Calculated properties

* MoCoNi2(001) slab [No. 63], 8.3 Å thick film: DFT (PBEsol) workfunction 5.2 eV